DFT results

1. Rh (rhodium metal) [Fm-3m], unsupported 0.67-nm-thick nanosheet with (110) faces, made, 5 layers of atoms, upper face decorated with ordered oxygen adatoms at an areal density of 9.8 nm⁻²: r2SCAN (remark: magnetic here, unlike the bulk, perhaps spuriously; functionals differ widely on its moments) density of states at the Fermi level (per atom of the conductor) 1.30 states/(eV atom)
2. zinc-blende boron nitride, interstitial Ni atom (Ni_i), neutral charge state, defect density 1×10²⁰ cm⁻³: PBEsol (partly with r2SCAN force constants) + T-matrix and Boltzmann transport (remark: the same calculation in r2SCAN missed its lab check; rough, as a distortion around the defect is nearly unstable) lattice thermal conductivity at 200 K 225 W/(m K), lattice thermal conductivity at 400 K 205 W/(m K), lattice thermal conductivity at 600 K 194 W/(m K)
3. a Si dangling bond (backed by three O) near the interface of SiO2 on Si(001) (model 2), 2.6 Å into the amorphous SiO2 from interface 1, total charge 0, reaction: Si-H + HCl → Si-Cl + H2: r2SCAN (remark: one path at one site in one model; not checked against measurements) forward barrier 1.95 eV, reverse barrier 2.36 eV, reaction energy (final less initial state) -0.42 eV
4. Se-site C in free-standing 1T-PtSe2 single layer: dielectric-dependent range-separated hybrid r2SCAN most stable charge with Fermi level in mid gap 0.00 e, highest stable charge 1 e, lowest stable charge -1 e
5. NiAl (nickel monoaluminide) [Pm-3m], Na diffusion by exchange with a vacancy, on the Al sublattice, in a pair with one Al vacancy: optB86b-vdW on r2SCAN geometries (remark: the same calculation in r2SCAN missed its lab check; an upper bound) activation energy of diffusion at a fixed vacancy concentration 1.73 eV
6. amorphous Ta2O5 surface with an OH density of 4.7 nm⁻², reaction O-H* + Hf(NMe2)4 → O-Hf(NMe2)3* + HNMe2 (Hf(NMe2)4 = tetrakis(dimethylamido)hafnium) at a full inhibitor layer of butanethiol (bound by BuSH + OH* → C4H9S* + H2O; 3.1 per nm²), 1.27 nm² supercell, gas pressure 10 Pa: transition-state theory on r2SCAN+rVV10 (remark: not checked against measurements; from a constrained structure, not a true saddle; one patch of a glass that a learned potential made; the slab has a lower form; with estimated vibrations) log10 of the net rate per site in s⁻¹, ignoring competing reactions (150 °C) -1.4, log10 of the net rate per site in s⁻¹, ignoring competing reactions (250 °C) -2.4, log10 of the net rate per site in s⁻¹, ignoring competing reactions (350 °C) -3.1
7. a-In–Ga–Zn–O with cation ratio In:Ga:Zn = 3:1:2, O atom (bonded to 3 In and 1 Zn; 2.91 Å from the defect) at an O vacancy (charge 0; the missing O was bonded to 1 In, 1 Ga and 2 Zn; nearest metals Ga at 1.7 Å, In at 1.9 Å, Zn at 2.4 Å, Zn at 2.9 Å and Zn at 2.9 Å): HSE06 on r2SCAN geometries (remark: such values missed their lab check; a learned potential made the glass; includes a lasting rearrangement of the glass) quadrupole coupling C_Q of ¹⁷O 2.72 MHz
8. the reaction MoO(OH)Cl2* + H* → MoOCl2* + H2O* on Si-terminated tetragonal MoSi2(112): optB88-vdW//rev-vdW-DF2 (remark: this method puts whole depositions too far uphill) reaction energy (each species adsorbed separately) 0.95 eV
9. a shorted capacitor of monoclinic (P21/c) HfO2 (001) between Mo(110) electrodes, 8 cation planes thick, clamped to the polar phase's lattice, twofold axis a along the polar phase's long axis, bcc Mo strained to fit the film, abrupt single-domain model: RPBE on r2SCAN+rVV10 geometries (remark: not checked against measurements) out-of-plane electric field in the film (magnitude) 0.0 MV/cm
10. amorphous InGaZnO4, Ga atom (bonded to 4 O at 1.84 to 1.88 Å), defect-free, quenched sample 5: r2SCAN with semicore states (remark: such values missed their lab check; a learned potential made the glass) quadrupole coupling C_Q of ⁷¹Ga 10.1 MHz
11. Si [Fd-3m], recoiling Si atom, bonded to 4 Si, 144-atom cell at 0 K, kicked along [0.83 -0.98 -1], 5° from pointing at a bonded neighbour, on a line that passes 0.2 Å from the Si atom 2.4 Å ahead: r2SCAN molecular dynamics farthest excursion of the struck atom (after a recoil of 6.91 eV) 0.75 Å, farthest excursion of the struck atom (after a recoil of 8.29 eV) 0.80 Å, farthest excursion of the struck atom (after a recoil of 9.95 eV) 0.85 Å, farthest excursion of the struck atom (after a recoil of 11.9 eV) 0.91 Å, farthest excursion of the struck atom (after a recoil of 13.1 eV) 0.94 Å, farthest excursion of the struck atom (after a recoil of 14.3 eV) 0.97 Å
12. bare Mo(110), Xe atom (bonded to Mo of the surface) of reacted XeF2 (split into Xe (on Mo) and 2 × F (on Mo)), coverage 0.89 per nm²: r2SCAN ΔSCF on r2SCAN+rVV10 geometries (remark: not checked against measurements; other products may be lower) core-level Xe 3d5/2 binding-energy shift (relative to Xe bonded to 2 F in gaseous XeF2, after adding the adsorbate-free surface's work function) -4.39 eV, initial-state part of the Xe 3d5/2 shift (relative to Xe bonded to 2 F in gaseous XeF2, after adding the adsorbate-free surface's work function) -2.00 eV, final-state (screening) part of the Xe 3d5/2 shift (relative to Xe bonded to 2 F in gaseous XeF2, after adding the adsorbate-free surface's work function) -2.39 eV